{"formula": "LiGa3SnP4", "sg": "P3m1", "case": "temperature: 300", "xc": "Boltzmann equation in PET-MAD, on a structure that the potential relaxed and DFT didn't", "κC/(κP + κC) at 300 K (phonon BTE, ML potential) [%]": 3.47, "τ_4ph⁻¹/τ_tot⁻¹ for heat-carrying phonons at T = 300 K (machine-learned potential, Boltzmann equation) [%]": 21.0, "phonon mean free path at 50% cumulative lattice thermal conductivity at 300 K (BTE, machine-learning potential) [nm]": 24.3, "a-axis lattice thermal conductivity at 300 K (BTE, machine-learned potential) [W m⁻¹ K⁻¹]": 5.81, "lattice thermal conductivity along the b axis at 300 K from the Boltzmann transport equation with a machine-learning potential [W m⁻¹ K⁻¹]": 5.81, "c-axis lattice thermal conductivity at 300 K from the Boltzmann transport equation with a machine-learned potential [W m⁻¹ K⁻¹]": 0.80}
{"formula": "LaVO4", "sg": "I4_1/amd", "case": "temperature: 300", "xc": "Boltzmann equation in PET-MAD, on a structure that the potential relaxed and DFT didn't", "κC/(κP + κC) at 300 K (phonon BTE, ML potential) [%]": 4.48, "τ_4ph⁻¹/τ_tot⁻¹ for heat-carrying phonons at T = 300 K (machine-learned potential, Boltzmann equation) [%]": 11.3, "phonon mean free path at 50% cumulative lattice thermal conductivity at 300 K (BTE, machine-learning potential) [nm]": 30.9, "a-axis lattice thermal conductivity at 300 K (BTE, machine-learned potential) [W m⁻¹ K⁻¹]": 5.79, "lattice thermal conductivity along the b axis at 300 K from the Boltzmann transport equation with a machine-learning potential [W m⁻¹ K⁻¹]": 5.79, "c-axis lattice thermal conductivity at 300 K from the Boltzmann transport equation with a machine-learned potential [W m⁻¹ K⁻¹]": 9.97}
{"formula": "BaSrPbW3Si3N12", "sg": "P6_3", "case": "temperature: 300", "xc": "Boltzmann equation in PET-MAD, on a structure that the potential relaxed and DFT didn't", "κC/(κP + κC) at 300 K (phonon BTE, ML potential) [%]": 17.76, "τ_4ph⁻¹/τ_tot⁻¹ for heat-carrying phonons at T = 300 K (machine-learned potential, Boltzmann equation) [%]": 4.1, "phonon mean free path at 50% cumulative lattice thermal conductivity at 300 K (BTE, machine-learning potential) [nm]": 38.2, "a-axis lattice thermal conductivity at 300 K (BTE, machine-learned potential) [W m⁻¹ K⁻¹]": 2.15, "lattice thermal conductivity along the b axis at 300 K from the Boltzmann transport equation with a machine-learning potential [W m⁻¹ K⁻¹]": 2.15, "c-axis lattice thermal conductivity at 300 K from the Boltzmann transport equation with a machine-learned potential [W m⁻¹ K⁻¹]": 2.32}
{"formula": "HoNbO3", "sg": "Ima2", "case": "temperature: 300", "xc": "Boltzmann equation in PET-OMat, on a structure that the potential relaxed and DFT didn't", "κC/(κP + κC) at 300 K (phonon BTE, ML potential) [%]": 2.30, "τ_4ph⁻¹/τ_tot⁻¹ for heat-carrying phonons at T = 300 K (machine-learned potential, Boltzmann equation) [%]": 4.1, "phonon mean free path at 50% cumulative lattice thermal conductivity at 300 K (BTE, machine-learning potential) [nm]": 31.7, "a-axis lattice thermal conductivity at 300 K (BTE, machine-learned potential) [W m⁻¹ K⁻¹]": 25.51, "lattice thermal conductivity along the b axis at 300 K from the Boltzmann transport equation with a machine-learning potential [W m⁻¹ K⁻¹]": 5.10, "c-axis lattice thermal conductivity at 300 K from the Boltzmann transport equation with a machine-learned potential [W m⁻¹ K⁻¹]": 19.77}